First-principles data

Within HSE06 hybrid DFT, a Ta interstitial in α-Al₂O₃ (charge +1, spin 1, about S6 symmetry, nucleus: Al with 6 O at 1.85 to 1.98 Å, 5.15 Å from the atom with the most spin, mean of 6 alike) (remark: the isotropic part lacks core polarization) is found to have a ²⁷Al principal hyperfine constant A_ii (smallest in magnitude) of 0.45 MHz, a ²⁷Al principal hyperfine constant A_ii (middle in magnitude) of 0.47 MHz and a ²⁷Al principal hyperfine constant A_ii (largest in magnitude) of 1.03 MHz.
An O atom (bonded to 2 Ga and 1 Zn at 1.86 to 2.04 Å) in amorphous Ga-Zn oxide (Ga:Zn = 1:5) (defect-free, quenched sample 6) was studied in r2SCAN meta-GGA (remark: such values missed their lab check; a learned potential made the glass), where its nuclear quadrupole coupling constant C_Q of ¹⁷O equals 4.31 MHz and its electric field gradient asymmetry parameter equals 0.67.
Within r2SCAN-D4/SMD//B3LYP-D4 with no outer waters, the aqueous conversion of [Ge(C4H4O5)(OH)3]⁻ (trigonal bipyramidal, singlet, ligand bound by 1 alcohol O and 1 carboxyl O, protonated at carboxyl O) to [Ge(C4H3O5)(OH)2(H2O)]⁻ (octahedral, singlet, ligand bound by 1 alcohol O and 2 carboxyl O) (balanced by liquid water; ligand, in any protonation state: L-malate) (remark: not checked against measurements) is found to have a change in standard Gibbs free energy at 25 °C of 11.6 kJ/mol.
Within r2SCAN meta-GGA, C replacing La in hexagonal La₂O₃ (P3̄m1) (N↑ − N↓ equivalent to 1 μB at q = -4 and 0 μB at q = -5) (remark: the same atoms are lower as another defect; an unsure charge correction; such energies were too low in their lab check) is found to have a vertical defect-to-conduction-band transition energy, initial charge -5 of 1.53 eV.
Vacancy-mediated migration of Cd in CuAl₂ (I4/mcm) (Al-site species + V_Al pair, chemical-potential range cut off by elemental precipitation or spontaneous vacancies, stability against other compounds not imposed) was studied in PBEsol on r2SCAN geometries (remark: the same calculation in r2SCAN missed its lab check; an upper bound; diffusion in real samples may be far faster), where its Q with thermal equilibrium vacancies (Cu-rich limit) equals 1.73 eV and its Q with thermal equilibrium vacancies (Al-rich limit) equals 2.00 eV.
Within DFT-LDA, an antiparallel bilayer of MoGe2N4 in AbBcBbA BaAcAaB stacking (sites lettered from the bottom, anions in capitals) (remark: not checked against measurements) is found to have a calculated band gap of 0.9 eV.
a wurtzite AlN(0001) capacitor with shorted TiC(110) electrodes (monodomain film 8 cation layers thick, rock-salt-type TiC strained into registry with it) was studied in PBEsol on r2SCAN+rVV10 geometries (remark: the same calculation in r2SCAN+rVV10 missed its lab check; an electrode reconstructed; an interface reacted; includes any change in the interface's bonding), where its change in electron Schottky barrier height on polarization reversal (P away from minus toward the electrode) equals 0.39 eV.
Within HSE06 hybrid DFT, a defect pair of La replacing Hf and F replacing O in monoclinic HfO₂ (P2₁/c) (charge -1, spin 1/2, on the O site with 3 Hf at a mean 2.08 Å, about C1 symmetry, nucleus: Hf with 7 O at 2.05 to 2.23 Å, 3.54 Å from the atom with the most spin) (remark: hardly checked against measurements for such a metal; this charge is never the stable one; the orbital term is left out, and may be large; the isotropic part lacks core polarization) is found to have a ¹⁷⁷Hf A-tensor eigenvalue of smallest magnitude of 12.4 MHz, an intermediate-magnitude principal value of the ¹⁷⁷Hf hyperfine tensor of 13.4 MHz and a principal component of A(¹⁷⁷Hf) with the largest absolute value of 13.6 MHz.
A defect pair of Zr replacing Ga and Be replacing Ga in beta-Ga₂O₃ (charge +1, spin 1/2, on the Ga site with 4 O at a mean 1.84 Å and the Ga site with 6 O at a mean 2.00 Å, about C1 symmetry, nucleus: Ga with 6 O at 1.92 to 2.11 Å, 2.11 Å from the atom with the most spin) was studied in r2SCAN on HSE06 geometries (remark: the isotropic part lacks core polarization; in a test radical the isotropic part was over 25% off the all-electron value), where its ⁶⁹Ga isotropic hyperfine coupling equals -46.9 MHz and its ⁶⁹Ga anisotropic hyperfine parameter b (A∥ = a + 2b) equals -1.12 MHz.
Within binary-encounter-Bethe (BEB) theory on G0W0 levels//ωB97X-D3(BJ), gaseous RuMeCl2 (name: dichloro(methyl)ruthenium) (remark: not checked against measurements) is found to have a total electron-impact ionization cross section at 10 eV of 0.0227 Å², a total electron-impact ionization cross section at 12 eV of 0.505 Å², a total electron-impact ionization cross section at 15 eV of 2.68 Å², a total electron-impact ionization cross section at 20 eV of 6.53 Å², a total electron-impact ionization cross section at 30 eV of 11.5 Å² and a total electron-impact ionization cross section at 50 eV of 15.2 Å².
Within optB86b-vdW on r2SCAN geometries, vacancy-mediated migration of Hf in Ni₂Al₃ (P3̄m1) (Hf_Ni + V_Ni start, lowest-energy pair with Hf on the Al site, rich limits from the elemental phases or spontaneous vacancy formation, competing phases ignored) (remark: the same calculation in r2SCAN missed its lab check; may not be converged with the cell's size; an upper bound; diffusion in real samples may be far faster) is found to have a Q with thermal equilibrium vacancies (Ni-rich limit) of 2.56 eV and a Q with thermal equilibrium vacancies (Al-rich limit) of 1.01 eV.
Within binary-encounter-Bethe (BEB) theory on G0W0 levels//ωB97X-D3(BJ), gaseous SiH3(iBu) (name: isobutylsilane) (remark: this method missed its lab check) is found to have a peak electron-impact total ionization cross section (TICS) of 16.3 Å².